Calculations on Au on Si's site next to interstitial Fe in diamond cubic Si [Fd-3m] (charge -1, spin 2, about Cs symmetry, nucleus: Si with 3 Si at 2.34 to 2.39 Å, 1 Au at 2.44 Å and 1 Fe at 2.63 Å, 2.63 Å from the atom with the most spin, mean of 2 alike) with hybrid DFT (HSE06) (remark: the ground state is unsure) yield a net unpaired spin inside the atomic Voronoi polyhedron of 0.139 electrons, a spin-up minus spin-down s occupation in the atom's PAW sphere of 0.011 electrons, a N_p↑ − N_p↓ in the atom's PAW sphere of 0.050 electrons and an integrated d spin density inside the atomic PAW sphere of 0.003 electrons.
With DD-PBE0 on HSE06 geometries, we obtain for the Ti_Si-Si_C complex in 4H-silicon carbide (4H polytype, charge -1, spin 1/2, on the quasi-cubic site of C and the quasi-cubic site of Si, about Cs symmetry, nucleus: Si with 3 Si at 2.17 Å and 1 Ti at 2.35 Å, part of the defect, 2.35 Å from the atom with the most spin) a net unpaired spin inside the atomic Voronoi polyhedron of 0.012 electrons.